Task: estimate the HSE06 result for a N interstitial in cuprite Cu2O (remark: a lower state may be missing; this method missed its lab check on levels).
Answer: ZPL of the conduction-band-to-defect transition (initial charge state +1) 1.05 eV, Franck-Condon shift dFC for capture of an electron by a center of charge +1 0.07 eV, PL peak position for radiative electron capture by the +1 charge state 0.98 eV and spectral width of the emission at T = 300 K (e⁻ capture, initial q = +1) 0.14 eV

Q: What does DD-PBE0 give for oxygen interstitial in low-density a-InGaZnO4 with a density of 4.75 g cm⁻³ (site with a peroxide configuration at q = 0, O–Ga = 1.89 Å and O–In = 2.15 Å on one O, O–Zn = 2.05 Å and O–In = 2.22 Å on the other) (remark: a learned potential made the glass; not checked against measurements, and a related check on crystals missed; a single hole may be bound too weakly; one site in one model; includes a lasting rearrangement of the glass; a lower form of another sort isn't counted)?
A: The (0/1-) CTL below the CBM is 1.25 eV, the (1-/2-) CTL below the CBM is 2.44 eV, the acceptor ionization energy (0/1-) is 2.89 eV and the (1-/2-) CTL above the VBM is 1.70 eV.

Task: estimate the optB88-vdW//rev-vdW-DF2 result for the reaction CH3N(C)CH2CH2N(CH)CH3* → CH3N(C)CH2CH2N(C)CH3* + H* on Al/Co-terminated CoAl(110) (remark: not checked against measurements).
Answer: ΔE of reaction with adsorbates at infinite separation -0.82 eV

Task: estimate the HISS result for the O–H complex (O(i)–H(i)) in β-Si3N4 (total magnetic moment 1 μB for q = 0 and 0 μB for q = -1, metastable configuration at q = 0) (remark: one charge is never the lowest (negative U); from an extrapolated curve; such barriers missed their lab check, and real ones can be far lower).
Answer: classical hole trapping barrier from configuration-coordinate potential energy curves, defect charge -1 before capture 0.00 eV

Q: What does r2SCAN+rVV10 give for a free-standing HfO2 slab (parent phase: tetragonal P42/nmc, orientation: (001), cation layers: 8) (bare slab, Miller indices for a 3.6 × 3.6 × 5.2 Å cell) (remark: not checked against measurements; the k-mesh can miss a band edge)?
A: The ionisation energy (mean of both faces) is 7.68 eV, the electron affinity averaged over both surfaces is 3.47 eV and the theoretical Eg (counting any surface states) is 4.2 eV.

Q: What does rev-vdW-DF2 give for Mo(C2H5)Cl3 on Mo(110) (remark: a bond is so stretched that an adsorbate may be little more than its pieces)?
A: The nearest-neighbor distance from adsorbate Mo to surface Mo is 2.54 Å, the nearest-neighbour C_ads–Mo_surf distance is 2.39 Å, the nearest-neighbour H_ads–Mo_surf distance is 2.00 Å, the nearest-neighbour Cl_ads–Mo_surf distance is 2.51 Å, the d(Mo–C) in the adsorbate is 2.18 Å and the d(C–H) in the adsorbate is 1.18 Å.

Task: estimate the scalar-relativistic Hartree-Fock result for a single gas-phase pair of neutral Tc and Cs atoms (state: lowest found, energy reference: free atoms) (remark: not checked against measurements).
Answer: E_int at R = 2.4 Å 2.945 eV and E_int at R = 2.6 Å 2.039 eV

Q: What does transition-state theory on rev-vdW-DF2//r2SCAN+rVV10 give for the reaction O-H* + HfCl4 → O-HfCl3* + HCl at a full inhibitor layer of (dimethylamino)trimethylsilane (bound by SiMe3(NMe2) + H* → SiC3H9* + C2H7N; 2.8 per nm²) on amorphous SiO2 with 4.1 OH per nm² (1.45 nm² cell, gas at 10 Pa) (remark: not checked against measurements; one patch of a glass that a learned potential made; the slab has a lower form; with estimated vibrations)?
A: The log10 of the site-normalized net reaction rate in s⁻¹ at 150 °C, with competing channels neglected is -12.3, the log10 of the site-normalized net reaction rate in s⁻¹ at 250 °C, with competing channels neglected is -10.2 and the log10 of the site-normalized net reaction rate in s⁻¹ at 350 °C, with competing channels neglected is -8.7.

Q: What does PBEsol give for tetragonal HfO2 in P42/nmc with La at 6.25% of the cation sites, compensating O vacancies at 1.56% and non-compensating O vacancies at 3.12% of the O sites (stress-free, Hf30La2O61 SQS supercell, one configuration) (remark: not checked against measurements; the tetragonal cell is distorted, and is tetragonal only on average)?
A: The theoretical Eg (counting any defect levels) is 1.0 eV.

Task: estimate the optB88-vdW//rev-vdW-DF2 result for the surface step Ti(CH3)Cl3* + SiH3* → Ti(CH3)Cl2* + SiH3Cl* on the silicon-terminated (111) face of C54 TiSi2 (remark: the same calculation in rev-vdW-DF2 missed its lab check).
Answer: reaction barrier referenced to the separately adsorbed reactants 1.18 eV

Task: estimate the harmonic transition-state theory on optB88-vdW//rev-vdW-DF2 result for the reaction BC* → B* + C* on Ru(0001) (remark: the same calculation in rev-vdW-DF2 missed its lab check on barriers).
Answer: log10 of the forward rate constant in s⁻¹ at 200 °C 3.5, log10 of the forward rate constant in s⁻¹ at 300 °C 5.2, log10 of the forward rate constant in s⁻¹ at 400 °C 6.3 and log10 kb (s⁻¹ per site, unit coverages) at 300 °C 3.7

Task: estimate the HSE06 (partly with r2SCAN force constants) + T-matrix and Boltzmann transport result for a F interstitial in GaAs (defect charge -1, carrier-phonon scattering not included) (remark: the same calculation in r2SCAN missed its lab check on dopants that give free carriers; the defect's scattering is probably a little low).
Answer: κph (T = 300 K, n_def = 1 × 10¹⁷ cm⁻³) 46.1 W/m-K, lattice thermal conductivity at 300 K for a defect concentration of 1 × 10¹⁸ cm⁻³ 45.2 W/m-K, phononic thermal conductivity at 300 K with 1 × 10¹⁹ defects per cubic centimetre 40.6 W/m-K, phononic thermal conductivity at 300 K with 1 × 10²⁰ defects per cubic centimeter 25.9 W/m-K and κL at 300 K with 1 × 10²¹ defects/cm³ 10.0 W/m-K